DFT results

isolated slab with 6 metal-atom layers built from bulk ferroelectric Pca21 ZrO2 in the (001) orientation, polar axis c, with 3 H2O taken up on each face and 1 × (H⁺ taken off on the positive face and H⁺ added on the negative face) per 27 Å² cell by r2SCAN+rVV10 (remark: not checked against measurements) => avg. O bond length (O CN = 2, positive polar face) 2.02 Å, mean QTAIM charge of O with 2 nearest-neighbour cations at the polarisation's positive face -1.29 e, mean metal–OH distance for OH bonded to 2 metal atoms at the positive polar face 2.19 Å, average Bader charge of OH coordinated to 2 cations on the positively polarized surface -0.69 e, mean Bader charge of H2O bound to no cations (at the polarization's positive face) 0.00 e